Calculated properties

We ran r²SCAN on LiSr2Pt (Fm-3m, #225) and found that its crystallographic density D_x is 5.77 g cm⁻³, its energy relative to competing phases is 133 meV per atom, its cohesive energy of the solid is 3.12 eV atom⁻¹ and its density of states at the Fermi level is 0.73 per eV per atom.
We ran r2SCAN+rVV10 on the (001) surface of FeSbS (P21/c) (no spin) and found that its surface energy per unit area is 1.36 J/m².
We ran HSE06 on caesium metaborate (CsBO2) (Cmc21, #36) and found that its calculated electronic band gap is 5.47 eV.
We ran HSE06 on Sn2TeO7 (C2221, #20) and found that its calculated smallest direct gap is 2.64 eV.
We ran r²SCAN on ZrCuAu2(3 3 1) surface (Fm-3m, #225) and found that its surface energy per unit area is 1.42 J/m².
When Ba3Ag4S5 (P-1, #2) is calculated with r2SCAN+rVV10, the crystallographic density D_x is 5.42 g cm⁻³, the energy relative to competing phases is 25 meV per atom and the cohesive energy of the solid is 4.16 eV atom⁻¹.
We ran r²SCAN on Ba2Ag2O3 (C2/m, #12) and found that its crystallographic density D_x is 5.62 g cm⁻³, its energy relative to competing phases is 96 meV per atom and its cohesive energy of the solid is 4.28 eV atom⁻¹.
When GaAs with 10^17 zinc dopant atoms per cubic centimetre, synthesized at 1000 °C with the anion share set to 0.6 is calculated with VASP (PBEsol with hybrid band edges), the log10 hole carrier concentration (cm-3) is 16.96, the log10 of the compensating charge density in cm⁻³ is 15.83, the log₁₀(solubility/cm⁻³) is 20.44 and the chemical potential excess over saturation is -1.61 eV.
We ran r2SCAN+rVV10 on HfGeS4(0 0 1) surface (C2/m, #12) and found that its surface energy per unit area is 0.13 J/m².
We ran r²SCAN on La2ZrS5 (Pnma, #62) and found that its net magnetization is 0.00 Bohr magnetons per atom.
We ran our DFT code (r2SCAN) on Rh on 1-plane ZnS on Si(110) and found that its electron Schottky barrier is 1.09 eV.
When the Si–Si(NH) dimer bearing HS– (left) and –CH3 (right) groups and subjected to +1.5% strain is calculated with r2SCAN ΔSCF with a full core hole, the Si 2p CLS (right atom) is 0.55 eV.
When HfZrGa3Bi (Cmcm, #63) is calculated with r²SCAN, the mean atomic volume is 19.9 Å³/atom.
When Eu2O2S (P-3m1, #164) is calculated with r²SCAN, the elongation of the equilibrium morphology is 1.18, the Wulff shape flatness is 1, the Wulff-averaged surface energy is 0.72 J/m², the formation energy of a 5 nm nanoparticle is -2.727 eV atom⁻¹ and the relative area of the {0001} form in the equilibrium morphology is 9 %.
We ran HSE with spin-orbit coupling, exact exchange interpolated by composition on Ga3InAs4 under +1.4% strain and found that its energy offset of the lowest satellite valley (X or L) is 0.588 eV.
When NbBO4 (I41/amd) is calculated with r2SCAN+rVV10, the net magnetization is 0.00 Bohr magnetons per atom.
When Fe2PdAs2Se4 (P21/c, #14) is calculated with HSE06, the calculated electronic band gap is 0.00 eV.
When CaCl2-type platinum(IV) oxide(1 1 0) surface is calculated with r²SCAN, the vacuum work function is 7.03 eV.
When the Tl primary knock-on atom in GaSb strained by +2% is calculated with PBEsol with the dimer method, the return barrier is 0.469 eV.
When ScPdSi (Pnma) is calculated with r²SCAN, the formation energy per atom is -1.01 eV atom⁻¹.
When GaAs with 10^19.5 magnesium dopant atoms per cubic centimetre, synthesized at 550 °C with the anion share set to 0.3 is calculated with our DFT code (r2SCAN) (remark: in holes, at the solubility limit), the log10 of the doping limit in cm⁻³ is 18.49.
We ran r²SCAN on the (1 0 1) facet of petříčekite (copper diselenide) and found that its surface energy per unit area is 0.25 J/m².
When the (0001) surface of UO2F2 (R-3m) is calculated with r2SCAN+rVV10, the χ (semilocal DFT) is 6.38 eV and the ionization energy (IE) calculated with a semilocal XC functional is 9.10 eV.
We ran our DFT code (LDA) on the BO2-terminated Pt/BaZrO3 interface at −2% strain with an interlayer of Ir and with Ca and Ti in the interfacial region of the oxide and found that its interfacial separation energy is 3.79 J/m².